First-principles data

[r²SCAN+rVV10//rev-vdW-DF2] Mo((CH₃)₃CN)2(N(CH₃)₂)2* → Mo((CH₃)₃CN)2(N(CH₃)₂)* + N(CH₃)₂* step on Mo(321) with a preadsorbed CO layer of 5.4 nm⁻², simulation cell of 1.67 nm² in the surface plane (remark: the same calculation in rev-vdW-DF2 missed its lab check on clean surfaces' barriers; the barrier may be far too high, as the path may not begin at the reactant's lowest pose): forward activation barrier from the adsorbed reactant = 0.61 eV, transition-state energy referenced to the vapour-phase reactant = -3.16 eV, coverage-induced shift of the transition-state energy from its clean-surface value, both relative to the gas phase = 2.02 eV
[rev-vdW-DF2] reaction RhCp(CO)2* → RhCp(CO)* + CO* on Rh(111) precovered with 7.6 CO per nm², simulation cell of 1.57 nm² in the surface plane (remark: this method missed its lab check on clean surfaces' barriers): forward activation barrier from the adsorbed reactant = 0.04 eV, transition-state energy referenced to the vapour-phase reactant = -2.77 eV, coverage-induced shift of the transition-state energy from its clean-surface value, both relative to the gas phase = 0.36 eV
[r²SCAN] Ga vacancy with added 3 H near the interface of amorphous Al2O3 on β-Ga2O3(-201), β-Ga₂O₃, d = 2.3 Å from interface 1 (remark: one site in one model; includes a wider rearrangement of the stack; not checked against measurements): binding energy (positive if bound) relative to 3 separate atoms of interstitial H 4.3 Å into the β-Ga2O3 (Fermi level at the VBM of β-Ga2O3) = 1.48 eV
[r²SCAN] Ni2Si [Pnma], Ir on Ni's site, the lowest of the inequivalent sites (remark: not checked against measurements): Ir impurity formation energy, referenced to bulk Ir and bulk Ni = 0.01 eV